First-principles data

LaNiSi [I41md] by r2SCAN → heat of formation -0.7 eV atom⁻¹
MnFe4Ga [P-1], (10-1) surface by r2SCAN → specific surface energy 1.9 J m⁻²
NiMn3P2 [Pmc2_1] by r2SCAN → bulk elastic modulus 98 GPa
CaOHCl [P6_3mc] by r2SCAN → G 22 GPa, modulus of elasticity 57 GPa
ScI2Br [C2/m] by diffusion Monte Carlo on cohesion (with LDA's fixed nodes, against r2SCAN+rVV10) → DMC correction to the cohesive energy -0.20 eV atom⁻¹
U2PN2 [P-3m1] by r2SCAN → volumetric mass density 10.76 g/cm³, signed distance to the hull of all other phases (positive above) -88 meV per atom, cohesive energy (E_coh) 6.38 eV atom⁻¹, density of states at the Fermi energy 0.54 per eV per atom
Ti4SiC2 [P6_3/mmc] by r2SCAN → heat of formation -0.8 eV atom⁻¹
GaFe8Ta3(10-11) surface [P3m1] by r2SCAN → specific surface energy 2.6 J m⁻²
In2BiSe4I [Pnma] by HSE06 → computed minimum direct band gap 2.19 eV
Hg8Cs [I4/mmm] by r2SCAN, harmonic → lowest Γ-point optical phonon frequency (r2SCAN, negative if imaginary) -16 cm-1, highest Γ-point phonon frequency without LO-TO splitting (r2SCAN) 70 cm-1, softest cell-doubling zone-boundary phonon in r2SCAN (imaginary frequencies given as negative) -15 cm-1, wavenumber of the largest imaginary mode at the r²SCAN level (written as negative, 0 if absent) -16 cm-1, maximum phonon wavenumber at the r2SCAN level 74 cm-1
BaNa6I8 [Fm-3m] by HSE06 → computed minimum direct band gap 4.64 eV
YScSi2O7 [P2/c] by r2SCAN → volumetric mass density 3.72 g/cm³, signed distance to the hull of all other phases (positive above) 8 meV per atom, cohesive energy (E_coh) 6.86 eV atom⁻¹
Mg3Na2F8 [C2/m] by r2SCAN → bulk elastic modulus 55 GPa
Na2CdCl4 [Pbam] by r2SCAN → G 12 GPa, modulus of elasticity 32 GPa
pyrite-type MgTe2 by r2SCAN+rVV10 → bulk elastic modulus 44 GPa
Sn2Ga2Co3 [Immm], double counting: fixed, bands: r2scan, kelvin: 600 by r2SCAN+DMFT at 600 K with a fixed double counting → percentage of magnetic-ion-derived states at the poorer edge of the DMFT gap Eg, reported as 0 if Eg is zero or set by a wide band 0.00 %
K2P2S6 [Immm] by HSE06 → computed band gap 2.7 eV
BaLa8CoSi6O26 [P3] by r2SCAN (remark: the magnetic order is undecided) → net spin moment 0.1 μ_B/atom
Ag2RbBr3 [Cmcm] by G0W0 from HSE06 → min. Eg^dir (G0W0, HSE06 start) 4.31 eV, minimum direct gap minus fundamental gap (G0W0 on HSE06) 0.00 eV
reidite (ZrSiO4) [I41/a] by HSE06 → computed minimum direct band gap 6.08 eV, computed band gap with SOC 5.97 eV; vs experiment: ZrSiO4 (phase not stated): band gap 6.5 eV (approximate)
Mn2PdB [Cmcm] by r2SCAN → heat of formation -0.2 eV atom⁻¹
HfSrP2 [R-3m] by r2SCAN → volume 23 Å³ per atom
TiSmGe [I4/mmm] by r2SCAN (remark: 4f moments left out) → net spin moment 0.7 μ_B/atom
ZnHg2S3 [Cmc2_1] by r2SCAN+rVV10 → bulk elastic modulus 68 GPa